Computed values

short-circuited Pt(111)/wurtzite Al0.67Sc0.33N(0001)/Pt(111) capacitor, 8 cation planes thick, ordered alloy with zigzag chains of the rarer cation, fcc Pt strained to fit the film, single domain, with 1/3 F added for each outermost cation at its top interface, polarized toward the top interface | RPBE on r²SCAN+rVV10 geometries (remark: not checked against measurements; includes any change in the interface's reconstruction) | energy change from the stoichiometric interface (relative to F2 at 0 K, uncorrected) -1.85 eV per F added
a shorted capacitor of polar (Pca21) Hf0.5Zr0.5O2 (001) between Ta-ended TaN(111) electrodes, 8 cation planes thick, ordered alloy, rock-salt TaN strained to fit the film, abrupt single-domain model, polarization counted from cubic fluorite, with 1/2 F added for each outermost cation at its top interface, polarized away from the top interface | r²SCAN+rVV10 (remark: not checked against measurements; an electrode reconstructed; an electrode reconstructed in the reference capacitor; includes any change in the interface's reconstruction) | energy change from the stoichiometric interface (relative to F2 at 0 K, uncorrected) -4.30 eV per F added